{"compound": "a-InGaZnO₄ cooled at a rate of 270 × 10¹² K/s", "system": "Ga atom (bonded to 4 O at 1.77 to 1.89 Å), melt-quench model no. 3, without defects", "method": "HSE06 on r²SCAN geometries", "remark": "such values missed their lab check; a learned potential made the glass", "C_Q(⁷¹Ga) [MHz]": -25.1}